r2SCAN run on Ru replacing Ni at a (111) twin boundary in NiSi (MnP-type), 0.88 at/nm² of solute (remark: not checked against measurements) finished: lowest segregation energy relative to the same kind of site in bulk NiSi (negative if bound) = -0.33 eV